{"formula": "AlAs (F-43m) with Si on 3.12% of the Al sites (6.8×10²⁰ cm⁻³)", "case": "periodic array of neutral dopants, at the undoped r2SCAN lattice, no spin-orbit coupling", "xc": "DFT (r2SCAN)", "remark": "the same calculation in HSE06 missed its lab check", "theoretical shift in band-gap energy when the undoped host is given as many electrons, balanced by a uniform positive background charge [eV]": -0.010, "electron optical mass in the jellium-doped pure host at equal carrier density [mₑ]": 0.408, "Drude plasma frequency of the pristine host with the same electron concentration and a uniform compensating background [eV]": 1.52}
{"formula": "gas-phase dissociative ionization e⁻ + IrCp(PH3) → Ir(PH3)⁺ + Cp + 2 e⁻", "xc": "CCSD(T)//ωB97X-D3(BJ)", "remark": "not checked against measurements", "thermodynamic threshold (T = 0 K) [eV]": 10.75}
{"formula": "a-InGaZnO (In:Ga:Zn = 2:1:2)", "case": "O atom (bonded to 2 Ga and 1 Zn; 3.88 Å from the defect) at an O vacancy (charge +2; the missing O was bonded to 2 In and 1 Zn; nearest metals In at 1.7 Å, In at 2.4 Å, Zn at 2.8 Å, Ga at 3.1 Å and Zn at 3.5 Å)", "xc": "DFT (r2SCAN)", "remark": "not checked against measurements; a learned potential made the glass; without the cell's charged background, about 0.2 eV higher per unit of positive charge; with the core hole its sign may differ", "initial-state O 1s core-level binding energy shift relative to the O average in the defect-free film [eV]": 0.40, "defect-induced initial-state shift in the O 1s binding energy of the same atom [eV]": 0.23}
{"formula": "single Pd atom adsorbed at the B step edge (triangular microfacet) of Ti(0001)", "xc": "DFT-PBEsol", "remark": "the same calculation in r2SCAN+rVV10 missed its lab check on metal adatoms", "step-foot adsorption energy, E_ads = E(slab+atom) − E(slab) − E(atom) [eV]": -5.655}